crystal	case	theory	remark	result
polar o-phase (Pca21) ZrO2 (010) film with 6 layers of metal ions and vacuum on both sides	27 Å² surface cell with 1 O chemisorbed on each side in a peroxide configuration, polar along [001]	r2SCAN+rVV10	not checked against measurements	spacing between cation layers 1 and 2 (counted from the surface, mean of both faces) 2.560 Å; spacing between cation layers 2 and 3 (counted from the surface, mean of both faces) 2.697 Å; spacing between cation layers 3 and 4 (counted from the surface, mean of both faces) 2.366 Å
polar o-phase (Pca21) HfO2 (001) film with 8 layers of metal ions and vacuum on both sides	polar along c, 2 O removed from each face per 26 Å² cell and 2 F added per O removed, polarity labels refer to the as-cut slab	r2SCAN+rVV10	not checked against measurements; the film left that phase as it relaxed, and what it became depends on the search	spacing between cation layers 1 and 2 (counted from the polarization's positive face) 2.812 Å; spacing between cation layers 2 and 3 (counted from the polarization's positive face) 2.306 Å; spacing between cation layers 3 and 4 (counted from the polarization's positive face) 2.821 Å; spacing between cation layers 4 and 5 (counted from the polarization's positive face) 2.296 Å; spacing between cation layers 5 and 6 (counted from the polarization's positive face) 2.822 Å; spacing between cation layers 6 and 7 (counted from the polarization's positive face) 2.306 Å
a free-standing (111) film of 8 cation layers cut from polar orthorhombic (Pca21) Hf0.5Zr0.5O2	polar axis c, Hf and Zr in alternate planes, bare	r2SCAN+rVV10	not checked against measurements	spacing between cation layers 1 and 2 (counted from the polarization's positive face) 2.952 Å; spacing between cation layers 2 and 3 (counted from the polarization's positive face) 2.964 Å; spacing between cation layers 3 and 4 (counted from the polarization's positive face) 2.964 Å; spacing between cation layers 4 and 5 (counted from the polarization's positive face) 2.965 Å; spacing between cation layers 5 and 6 (counted from the polarization's positive face) 2.966 Å; spacing between cation layers 6 and 7 (counted from the polarization's positive face) 2.961 Å
freestanding rutile-type TiO2 (P42/mnm) nanosheet with (110) faces and a thickness of 6 cation layers	before adsorption	r2SCAN+rVV10	not checked against measurements	spacing between cation layers 1 and 2 (counted from the surface, mean of both faces) 3.251 Å; spacing between cation layers 2 and 3 (counted from the surface, mean of both faces) 3.323 Å; spacing between cation layers 3 and 4 (counted from the surface, mean of both faces) 3.233 Å